Simulation summary

Within SOGGA, the neutral Te vacancy (next to 1 Ge and 2 Sn) in Sn2Ge2STe3 in Pm (pure-element reservoirs, 32-atom supercell) (remark: doubtful: it includes the strain energy of another functional's geometry) is found to have a formation energy of 1.83 eV.

Within optB88-vdW, a Pd atom occupying a Hf lattice site in B1 hafnium monocarbide (1 in every 16 substituted) (remark: doubtful: it includes the strain energy of another functional's geometry) is found to have a substitution energy of 5.41 eV.

Within PET-OMat-S (machine-learned potential), the (11-20) facet of CrNbCN in R3m (slab thickness = 6.1 Å) is found to have a surface energy of 2.12 J/m².

Within PBEsol, K2CdGeS4 in I-42m is found to have a volume of 23.8 Å³ per atom.